3-hexyne adsorbed on bare Mo(110), intact molecule, surface coverage 0.89 nm^-2 by rev-vdW-DF2 → shortest bond from adsorbate C to surface Mo 2.15 Å